## Fe3In (Pm-3m, no. 221)
rSCAN results
density of states within about 0.2 eV of the Fermi level: 0.569 states/eV per atom
mean Fermi velocity: 3.987 10⁵ m/s
spin polarisation near the Fermi level: -36.33 %
largest spin moment on one atom: 2.685 μB

## Cu2Ti3 (I4/mmm, no. 139)
DFT-PBEsol results
density of states within about 0.2 eV of the Fermi level: 1.071 states/eV per atom
shear modulus (Hill average): 56.77 GPa
Young's modulus (Hill average): 149.6 GPa
elastic constant C11: 185.8 GPa
elastic constant C12: 108.9 GPa
elastic constant C13: 117.2 GPa

## BiIn2NiSn (P3m1, no. 156)
hybrid DFT (HSE06) results
density of states within about 0.2 eV of the Fermi level: 0.426 states/eV per atom

## CoPtSi4 (P4/mmm, no. 123), external pressure of 3 GPa
BEEF-vdW results
density of states within about 0.2 eV of the Fermi level: 0.216 states/eV per atom

## AsGaGe (R-3m, no. 166), constrained to the GaGeSb lattice
optPBE-vdW results
density of states within about 0.2 eV of the Fermi level: 0.059 states/eV per atom

## InNZr2 (P63/mmc, no. 194), under biaxial strain of +1.5% in the (0001) plane, other dimensions fixed
DFT (r2SCAN) results
density of states within about 0.2 eV of the Fermi level: 0.426 states/eV per atom
energy relative to the unstrained cell: 7.780 meV/atom
mean in-plane stress, positive in tension: 4.561 GPa

## Au3Zn (I4/mmm, no. 139)
DFT (LDA) results
density of states within about 0.2 eV of the Fermi level: 0.306 states/eV per atom
mean Fermi velocity: 10.99 10⁵ m/s

## CuAl2-type NiZr2, under uniaxial strain of +1.5% in the [110] direction
AM05 results
density of states within about 0.2 eV of the Fermi level: 1.058 states/eV per atom

## SrAu2Ga (R-3m)
DFT-PBEsol results
density of states within about 0.2 eV of the Fermi level: 0.443 states/eV per atom
mean Fermi velocity: 7.864 10⁵ m/s
shear modulus (Hill average): 24.25 GPa
Young's modulus (Hill average): 64.32 GPa
Poisson's ratio (Hill average): 0.326
longitudinal speed of sound in a polycrystal: 3.084 km/s

## C2Mo4PZn (P-6m2, no. 187), constrained to the Nb4ZnC2P lattice
hybrid DFT (HSE06) results
density of states within about 0.2 eV of the Fermi level: 0.384 states/eV per atom

## Al2In3N4Sb (R3m, no. 160)
r2SCAN+SOC results
density of states within about 0.2 eV of the Fermi level: 0.109 states/eV per atom

## BaCu2MgP2 (P-3m1, no. 164)
optB86b-vdW results
density of states within about 0.2 eV of the Fermi level: 0.114 states/eV per atom

## BRh6Sc2 (Fm-3m, no. 225)
DFT-PBEsol results
density of states within about 0.2 eV of the Fermi level: 0.605 states/eV per atom
shear modulus (Hill average): 103.5 GPa
Young's modulus (Hill average): 268.5 GPa
elastic constant C11: 339.9 GPa
elastic constant C12: 161.0 GPa
elastic constant C44: 114.1 GPa

## Zr3N2 (R-3m)
revTPSS results
density of states within about 0.2 eV of the Fermi level: 0.514 states/eV per atom

## Al3Ti (Pmmm, no. 47)
BEEF-vdW results
density of states within about 0.2 eV of the Fermi level: 0.550 states/eV per atom

## PbHg4S3Se2 (C2/m), on the lattice of PbCd4S3Se2
DFT (LDA) results
density of states within about 0.2 eV of the Fermi level: 0.204 states/eV per atom